Q: What does HSE06 on r²SCAN geometries give for an O atom (bonded to 3 In and 1 Zn; 3.57 Å from the defect) at interstitial H (charge -1; as a hydroxyl; nearest metals Zn at 2.5 Å, In at 2.7 Å, Ga at 2.9 Å, In at 3.0 Å and In at 3.0 Å) in InGaZnO4 (amorphous, quench rate = 270 K/ps) (remark: such values missed their lab check; a learned potential made the glass; it may ionize in a larger cell; metals trap two of the electrons, and in HSE06 such forms are almost never as stable as charge +1)?
A: The ¹⁷O QCC (C_Q) is 3.36 MHz.